DFT results

According to r2SCAN, orthorhombic ZrRh₆Zn₅ [Cmmm] has an absorption cross section per particle volume (C_abs/V) for a small sphere immersed in water, 400 to 700 nm of 15 μm²/μm³ and an absorption cross section per particle volume (C_abs/V) for a small sphere immersed in water, 700 to 1350 nm of 6.3 μm²/μm³.